DFT results

1. aqueous SiF3-OSiH3 + H3PO4 reaction (Si–O cleavage, SiO2 cluster model), 3 additional explicit water molecules, 1 M etchant, associative mechanism: LC-ωPBE-D3(BJ)/SMD//B3LYP-D4 (remark: this method missed its lab check) Gibbs free energy barrier at 25 °C (largest rise from the reactants or any preceding minimum) 48.5 kJ mol⁻¹, log₁₀(k_TST/s⁻¹) per bond (25 °C, [etchant] = 1 M) 4.3